Calculated properties

formula	symmetry	theory	result
Ga₄Rh₄La₃	C2/m	r2SCAN	heat of formation -0.8 eV per atom
C₉H₁₈ClN	P2₁	r²SCAN+rVV10	m*_h,b 18 m₀